Calculated properties

## InGaZnO4 (P2/m), interstitial F, Ga and Zn ordered in rows, charge +2, spin 3/2, about Cs symmetry, nucleus: F with 1 Ga at 1.92 Å and 2 Zn at 1.99 to 2.00 Å, part of the defect, 4.45 Å from the atom with the most spin
hybrid DFT (HSE06) results
remark: in a test radical the isotropic part was over 25% off the all-electron value
isotropic ¹⁹F hyperfine coupling a: 16.5 MHz
axial ¹⁹F hyperfine coupling b (A∥ = a + 2b): -14.0 MHz

## substitutional O at the Ru site 2.1 Å below the Al/Ru-terminated RuAl(110) surface, O relaxes off the site
rev-vdW-DF2 results
height of O above the clean surface's top atoms: -2.20 Å
displacement of O from the lattice site: 1.10 Å
distance from O to the nearest Al: 2.00 Å
distance from O to the nearest Ru: 2.11 Å
Bader charge of O: -1.57 e
largest displacement of a host atom: 0.28 Å

## layered hexagonal (held flat) Al0.83Sc0.17N with Y on 12.5% of the cation sites, stress-free, one quasi-random Al34Sc8Y6N48 cell
DFT-PBEsol results
remark: not checked against measurements
energy relative to the wurtzite phase: 102.3 meV per formula unit

## wurtzite AlN with 16.7% Y on the cation sublattice, the Y atoms filling neighboring basal planes in turn, stress-free, Al40Y8N48 cell, lowest unconstrained path found for polarization reversal in 48 formula units
DFT (r2SCAN) results
remark: not checked against measurements
switching barrier: 50.7 meV per formula unit

## diamond cubic Si (Fd-3m), Au on Si's site next to In on Si's site, net spin 1 μB at charge -1 and 0 μB at charge -2
HISS + one-dimensional multiphonon theory with HSE06 coupling results
remark: such values missed their lab check badly, and real capture can be far faster
direct multiphonon capture cross-section at 300 K (electron capture at charge -1): 4.7e-17 cm²

## a-In-Zn-O (cation ratio In:Zn = 1:3), Zn atom (bonded to 4 O; 3.75 Å from the defect) at an O vacancy holding two H (charge +2; as one H on metal and a hydroxyl; the missing O was bonded to 1 In and 3 Zn; nearest metals Zn at 2.0 Å, Zn at 2.3 Å, Zn at 2.4 Å, In at 2.4 Å and Zn at 3.2 Å)
DFT (r2SCAN) results
remark: such values missed their lab check; a learned potential made the glass
quadrupole coupling C_Q of ⁶⁷Zn: -17.2 MHz
field-gradient asymmetry η: 0.61

## an isolated pair of neutral Cd and Sn atoms, lowest electronic state found, spin-unrestricted
scalar-relativistic r²SCAN results
net number of unpaired spins (0.35 Å apart): 2
net number of unpaired spins (0.4 Å apart): 2
net number of unpaired spins (0.45 Å apart): 2
net number of unpaired spins (0.6 Å apart): 0.00
net number of unpaired spins (0.7 Å apart): 0.00
net number of unpaired spins (0.8 Å apart): 0.00

## OH-terminated amorphous SiO<sub>2</sub> (4.1 OH nm⁻²), Si(NCO)4 adsorbed, 1.45 nm² cell
transition-state theory on rev-vdW-DF2//r²SCAN+rVV10 results
remark: not checked against measurements; one patch of a glass that a learned potential made; the reference surface relaxed to a lower form; the slab has a lower form
Arrhenius activation energy of molecular desorption (250 °C): 0.84 eV
log10 of the rate constant of molecular desorption in s⁻¹ (150 °C): 9.8
log10 of the rate constant of molecular desorption in s⁻¹ (250 °C): 11.8
log10 of the rate constant of molecular desorption in s⁻¹ (350 °C): 13.1